First-principles data

crystal	space group	case	theory	remark	overall reaction energy per atom removed [eV]
non-crystalline ZrF4	-	reaction Zr* + 4 F* + HBr(g) → Zr vacancy + ZrF3Br(g) + HF(g) at a top Zr atom (originally bonded to 6 F), 1.39 nm² cell	RPBE//r²SCAN+rVV10	r2SCAN+rVV10 missed its lab check on which materials etch; one site of one small amorphous model	1.57
(01-12) facet of InF3	-	reaction In* + 3 F* + 3 iPrOH(g) → In vacancy + In(OiPr)3(g) + 3 HF(g) at a top In atom (originally bonded to 6 F), 1.17 nm² cell	RPBE//r²SCAN+rVV10	r2SCAN+rVV10 missed its lab check on which materials etch	4.52
CoCl2(10-14) with one added CoCl2 unit	-	reaction Co* + 2 Cl* + 2 HBr(g) → CoBr2(g) + 2 HCl(g) at the added Co atom (originally bonded to 4 Cl), 1.49 nm² cell	RPBE//r²SCAN+rVV10	r2SCAN+rVV10 missed its lab check on which materials etch; its electronic state is in doubt	0.05
bulk crystalline SnF4	I4/mmm	etch reaction SnF4(s) + THF(g) → SnF4(THF)(g)	rev-vdW-DF2//r²SCAN+rVV10	only r2SCAN+rVV10 has a lab check's verdict	0.49
(01-12) face of α-AlF3 after addition of one AlF3 formula unit	-	reaction Al* + 3 F* + 2 PEt3(g) → AlF3(PEt3)2(g) at the added Al atom (originally bonded to 5 F), 1.92 nm² cell	HSE06-D3(BJ)//r²SCAN+rVV10	not checked against measurements	0.77
MnCl2(10-14)	-	reaction Mn* + 2 Cl* + CF3COOH(g) → Mn vacancy + MnCl(CF3COO)(g) + HCl(g) at a top Mn atom (originally bonded to 5 Cl), 1.58 nm² cell	rev-vdW-DF2//r²SCAN+rVV10	r2SCAN+rVV10 missed its lab check on which materials etch	2.55
bulk crystalline CuCl	F-43m	etch reaction CuCl(s) + N2H4(g) → CuCl(N2H4)(g)	HSE06-D3(BJ)//r²SCAN+rVV10	only r2SCAN+rVV10 has a lab check's verdict	0.81
ScF3 (100) facet at its site of sixfold coordination	-	reaction Sc* + 3 F* + 3 SiI4(g) → Sc vacancy + ScI3(g) + 3 SiFI3(g) at a top Sc atom (originally bonded to 6 F), 1.62 nm² cell	rev-vdW-DF2//r²SCAN+rVV10	r2SCAN+rVV10 missed its lab check on which materials etch; includes a rearrangement of the surface; the vacancy's form may be peculiar to r2SCAN+rVV10	3.67